With LAK on r²SCAN geometries, we obtain for a Zn atom (bonded to 5 O; 2.59 Å from the defect) at an O vacancy (charge +2; the missing O was bonded to 4 Zn; nearest metals Zn at 2.2 Å, Zn at 2.6 Å, Zn at 3.0 Å, Ga at 3.1 Å and Zn at 3.2 Å) in non-crystalline Ga-Zn oxide of metal composition Ga:Zn = 1:2 (remark: such values missed their lab check; a learned potential made the glass) a ⁶⁷Zn quadrupole coupling C_Q (eQV_zz/h) of 23.9 MHz.

With transition-state theory on ωB97M-V//r²SCAN+rVV10, we obtain for the reaction O-[C4H12NSi]* + Hf(NMe2)4 → O-Hf(NMe2)3* + [C4H12NSi]NMe2 (Hf(NMe2)4 = tetrakis(dimethylamido)hafnium) at a full inhibitor layer of bis(dimethylamino)dimethylsilane (bound by SiMe2(NMe2)2 + H* → SiC4H12N* + C2H7N; 1.7 per nm²), less one molecule per cell, on amorphous HfO2 with 6.7 OH per nm² (1.19 nm² cell, gas at 10 Pa) (remark: not checked against measurements; from a constrained structure, not a true saddle; one patch of a glass that a learned potential made; other bonds change too; the separated products may be too high; with estimated vibrations) a log₁₀ of the net reaction rate per surface site (s⁻¹) at 150 °C, side reactions ignored of -7.2, a log₁₀ of the net reaction rate per surface site (s⁻¹) at 250 °C, side reactions ignored of -6.1 and a log₁₀ of the net reaction rate per surface site (s⁻¹) at 350 °C, side reactions ignored of -6.4.

With r²SCAN+rVV10, we obtain for the etch step (*O)(*Si)(*SiH)SiH + HCl(g) → (*O)(*SiH)SiHCl + *SiH (HCl breaking the Si-Si back bond; O inserted in one of its back bonds) on Si(100)(2×1) with two H atoms per dimer (one on each Si) (1.18 nm² cell) (remark: its k-points omit Γ, so the gap may be too wide) a vacuum-referenced highest occupied eigenvalue of the slab prior to the step of -5.34 eV and a lowest unoccupied level of the slab relative to the vacuum level before reaction of -3.49 eV.

With B3LYP-D4/C-PCM, we obtain for the fourth transition state in the aqueous cleavage of the Si-N bond of Si(NH2)2F-NHSiH3 (a cluster model of silicon nitride) by H2F3⁻ (3 further explicit waters, etchant at 1 mol/L, associative path; at this point: 2 H transfers) a r(Si–N_leaving) of 1.780 Å and an imaginary frequency (absolute value) of 493 cm^-1.

With ωB97M(2)//PBE0-D3(BJ), we obtain for the gas-phase reaction Al(EtCp)Cl2 → Al(cyclo[C(CH2)CHCHCHCH])Cl2 + CH3 (remark: not checked against measurements) a 298 K enthalpy of reaction of 343.1 kJ/mol.

With DFT-HSE06, we obtain for F on O's site in monoclinic ZrO2 in P21/c (charge 0, spin 1/2, on the O site with 3 Zr at a mean 2.09 Å, about C1 symmetry, nucleus: Zr with 7 O at 2.03 to 2.29 Å, 3.95 Å from the atom with the most spin) (remark: hardly checked against measurements for such a metal; the orbital term is left out, and may be large; the isotropic part lacks core polarization) an anisotropic component (A∥ − A_iso)/2 of the ⁹¹Zr hyperfine tensor of 0.82 MHz.

Calculations on one HCl molecule in Si27C18O45H54 supercell representing low-k OSG (SiCOH) with 2 terminal methyls per 3 Si (at one cell's bottleneck, centred 1.96 Å from the nearest atom of the undisturbed glass, closest contact H to O 1.91 Å) with r²SCAN+rVV10 (remark: not checked against measurements; the glass is a bond-switching model; a lower path may be missing) yield a permeation barrier (highest point on the lowest-barrier path through the glass, relative to the free gas) of -0.17 eV, a bottleneck energy of the easiest diffusion path through the glass, relative to the most stable site of 0.24 eV and a zero-point energy correction to the permeation barrier of 0.06 eV.

With r²SCAN+rVV10, we obtain for NH3 adsorbed on α-cristobalite SiO2(101) with 4.9 OCH3 per nm² (coverage 0.61 per nm², intact) (remark: distant slab atoms move, so it may depend on the cell's size; at best metastable, as a reacted form is lower in r2SCAN+rVV10) a deformation energy of the substrate of 0.08 eV, an E_def(adsorbate) of 0.00 eV, an interaction energy of adsorbate and substrate frozen in their adsorbed geometries of -0.37 eV, a dispersion component of the adsorption energy from the nonlocal correlation functional of -0.12 eV, an adsorption-induced change in zero-point energy of 0.06 eV and an ω_max of the adsorbate (harmonic) of 3571 cm^-1.

With r²SCAN + T-matrix and Boltzmann transport, we obtain for substitutional Sb on the Ga site in GaInO4Zn in R3m, No. 160 (ordered model, neutral, averaged over directions) (remark: this method missed its lab check; the real, disordered material conducts heat much less well; rough, as an atom is too loosely held to be harmonic) a defect density threshold for 10% suppression of κ_ph at T = 300 K of 5.2e+18 cm^-3 and a defect density threshold for 50% suppression of κ_ph at T = 300 K of 1.6e+20 cm^-3.

Calculations on an O atom (bonded to 4 In at 2.14 to 2.21 Å) in non-crystalline In-Ga oxide of metal composition In:Ga = 3:1 (defect-free, quenched sample 2) with r²SCAN with semicore states (remark: such values missed their lab check; a learned potential made the glass; the sign means little, as η is near 1) yield a ¹⁷O C_Q of 2.13 MHz.

Calculations on Hf0.5Zr0.5O2 (polar orthorhombic Pca2₁) doped with Be on 3.12% of the cation sublattice and charge-balanced by vacancies on 1.56% of O sites ((001) film at -2% biaxial strain, one quasi-random Zr16Hf15BeO63 cell, single domain, axis 1 the long one and 3 along the polarization as counted from fluorite) with r²SCAN+rVV10 (remark: functionals disagree widely) yield an electronic (clamped-ion) part of the piezoelectric coefficient e33 of 0.63 C m⁻² and an internal-strain contribution to the piezoelectric constant e33 of -1.57 C m⁻².

With r²SCAN+rVV10, we obtain for HfO2 (polar orthorhombic Pca2₁) doped with Nd on 6.25% of the cation sublattice and charge-balanced by vacancies on 1.56% of O sites (stress-free, one quasi-random Hf30Nd2O63 cell, uniform polarization reversal with oxygen crossing the cation planes, through Pbcm) (remark: 4f levels left out) a transition-state volume per cation of 33.00 Å³ and a computed electronic band gap (at the transition state) of 3.87 eV.

With r²SCAN+rVV10, we obtain for La-substituted wurtzite AlN (4.17% cation-site substitution) (stress-free, one quasi-random Al46La2N48 cell, lowest unconstrained path found for polarization reversal in 48 formula units) (remark: not checked against measurements) an energy barrier to polarisation reversal, ΔE_b of 80.0 meV per formula unit.

Calculations on the reaction CO* → C* + O* on Si-terminated C54-TiSi2(111) with RPBE//rev-vdW-DF2 (remark: not checked against measurements; the surface itself rearranges) yield a Δ_rE for separately adsorbed species of -0.66 eV.

With PBEsol ΔSCF on r²SCAN+rVV10 geometries, we obtain for a surface Rh atom (bonded to 9 Rh, and to N of the adsorbate; 0.1 Å above the adsorbate-free surface's top heavy atom) beside intact adsorbed HNMe2 on clean Rh(111) (coverage 1.01 per nm²) (remark: its lab check passed, but had no case like this) a BE(Rh 3d5/2) relative to the Fermi edge with single-line experimental calibration of 307.14 eV and a ΔE_B(Rh 3d5/2) relative to the substrate line of -0.08 eV.

Calculations on Mg3Ir in P63cm (r2SCAN structure) with HSE06 + Boltzmann transport with a constant mean free path (remark: not checked against measurements) yield a transverse ordinary magnetoresistance Δρ/ρ_0 (three-axis mean, B × mean free path = 100 T·nm) of 8.5 %, a transverse ordinary magnetoresistance Δρ/ρ_0 (three-axis mean, B × mean free path = 1000 T·nm) of 110 %, a longitudinal Lorentz-force magnetoresistance Δρ/ρ_0 (three-axis mean, B × mean free path = 100 T nm) of 3.3 % and a longitudinal Lorentz-force magnetoresistance Δρ/ρ_0 (three-axis mean, B × mean free path = 1000 T nm) of 33 %.

Calculations on the gas-phase dissociative ionization e⁻ + SnF4(NMe3) → SnF4⁺ + NMe3 + 2 e⁻ with PBE0-D3(BJ)//ωB97X-D3(BJ) (remark: not checked against measurements) yield a thermochemical threshold E_th(0 K) of 15.25 eV.

With DFT-PBEsol, we obtain for the Σ27 (115)[1-10] symmetric tilt grain boundary in CsCl-type RuAl (remark: not checked against measurements) a GBE (grain boundary energy) of 1.740 J/m^2.

Calculations on the reaction Si-H + HCl → Si-Cl + H2 of one molecule with one Si-H bond in hydrogenated amorphous silicon carbonitride (a-SiCN:H, 39 at.% H, Si36N22C28H54 cell) (at one 1.5 Å bond picked for a low product, with the attacked Si bonded to 1 H, 1 N and 2 C, and the leaving H to 1 Si) with transition-state theory on r²SCAN+rVV10 (remark: not checked against measurements; the glass is a bond-switching model; may be several orders of magnitude too high; no tunnelling or back reaction) yield a log10(k/s⁻¹) at 25 °C, with the molecule already next to the bond of -9.0 and a log10 of the number of reactions per bond per second at 25 °C when equilibrated with the gas at 1 bar of -9.3.

With LAK + a wind-force scattering model, we obtain for the jump of one host Pt atom into a neighboring Pt vacancy in Pt2Al3 in P-3m1 (4.23 Å jump with fractional vector 0.33, 0.67, 0.67) (remark: the same calculation in r2SCAN missed its lab check; its sign is often wrong in transition metals; the jump passes through an intermediate minimum) an electron-wind parameter K = ρZ_wind for I ∥ jump vector, counted negative when the wind drives the atom along the electron flow of -341 μΩ·cm.

Calculations on cyclo[C(CH2CH3)(SiI3)CHCHCHCH](ads) on NiSi2(111), Si-terminated with RPBE//rev-vdW-DF2 (remark: the same calculation in rev-vdW-DF2 missed its lab check) yield a ΔE_ads (negative for stable adsorption) of 0.49 eV and a ΔE_form (ref. CH4(g), SiH4(g), HI(g), H2(g)) of 7.06 eV.

With DFT-r2SCAN, we obtain for the (11-28) twin grain boundary in WC-structure TaN a r_max of interstitial sites (site centre to nearest nucleus) of 2.03 Å.

Calculations on an ordered monolayer of the thiol C4H10S (R-SH → RS* + ½ H2, R = butyl) on clean Ag(111) (3.97 molecules per nm², 2 per cell) with rev-vdW-DF2 (remark: this kind of calculation missed its lab check; without the metal adatoms that real thiolates bind; such changes were mostly too negative) yield a work function shift ΔΦ on coating of -0.60 eV.

With rev-vdW-DF2, we obtain for CH3NH* → CH3N* + H* on the Si-terminated Mo5Si3(110) surface a N-H separation at the saddle point for the dissociating bond of 1.41 Å, a magnitude of the imaginary vibrational wavenumber at the saddle point, slab kept rigid of 1169 cm^-1, a net QTAIM charge on the adsorbate in the transition state of -1.01 e and an E_ZPE(TS) − E_ZPE(IS) of -0.18 eV.

With DFT-r2SCAN, we obtain for a Ga monovacancy in zinc-blende AsGa (charge -3) (remark: such values missed their lab check; one k-point can split like atoms by about 0.3 eV) an As 3d binding-energy shift from the defect-free crystal in the initial-state approximation (average of 4 atoms 2.2 Å from the defect center) of -1.31 eV.

Calculations on the etch step (*Si)2GeF2 + HF(g) + H2O(g) → (*Si)GeF3 + *SiH + H2O(g) (HF breaking the Ge-Si back bond, with H2O as the proton's relay; once the site has reacted with 1 HF) on Si0.5Ge0.5(100)-(2×1), with one H on each dimer atom (at a site where one Ge atom starts bonded to F at 1.74, F at 1.76, Si at 2.39, Si at 2.39 Å, 1.22 nm² cell) with transition-state theory on HSE06-D3(BJ)//r²SCAN+rVV10 (remark: r2SCAN+rVV10 missed its lab check on barriers; a lower path may exist; one random arrangement of the alloy) yield a log10 of the first-order rate constant in s⁻¹ for reaction of the adsorbed reactant at 25 °C of -20.8, a log10 of the first-order rate constant in s⁻¹ for reaction of the adsorbed reactant at 250 °C of -6.8 and a log10 of the first-order rate constant in s⁻¹ for reaction of the adsorbed reactant at 600 °C of 0.7.

With scalar-relativistic LDA, we obtain for the As–Zr pair (neutral atoms, isolated) (lowest electronic state found, relative to the separate atoms) (remark: not checked against measurements) an interatomic potential at 0.7 Å of 625.4 eV, an interatomic potential at 0.8 Å of 378.4 eV, an interatomic potential at 0.9 Å of 240.1 eV, an interatomic potential at 1 Å of 155.7 eV, an interatomic potential at 1.1 Å of 101.0 eV and an interatomic potential at 1.2 Å of 65.14 eV.

Calculations on SiCl4 adsorbed on bare TiC(100) (coverage 0.82 per nm², intact) with r²SCAN+rVV10 yield a d_min(Cl_ads-Ti_surf) of 2.61 Å, a d_min(Si_ads-C_surf) of 1.83 Å and a largest change in Si-Cl bond length on adsorption of 0.187 Å.

With RPBE, we obtain for (11-29)[1-100] symmetric tilt grain boundary in hcp Ru (remark: not checked against measurements) a work of separation into two free surfaces of 3.67 J/m^2.

Calculations on cyclo[CCCHCHCH] adsorbed on Ni/Si-terminated NiSi(111) precovered with 13.0 Si per nm² (1.16 nm² cell) with rev-vdW-DF2 (remark: this method missed its lab check on clean surfaces; an adsorbed state may be short-lived) yield an E_ads − E_ads(clean surface), positive if weaker of 0.16 eV.

With DFT-HSE06, we obtain for an interstitial H2 molecule in amorphous In-Ga-Zn oxide (In:Ga:Zn = 4:2:3) (Fermi level at the conduction band minimum, against H2 gas) (remark: a learned potential made the glass; not checked against measurements) a standard deviation of the formation energy across sites next to voids where H2 remains intact (q = 0) of 0.08 eV.

Calculations on AgAuZn2 in Fm-3m ((110) top surface, current in that plane and perpendicular to [1-10], single crystal with fully diffuse surfaces) with r²SCAN + a Boltzmann size-effect model (remark: not checked against measurements; its bulk resistivity comes from a calculation that missed its lab check) yield a resistivity at 295 K for a film thickness of 5 nm of 12.7 μΩ·cm, a resistivity at 295 K for a film thickness of 10 nm of 9.99 μΩ·cm and a resistivity at 295 K for a film thickness of 20 nm of 8.35 μΩ·cm.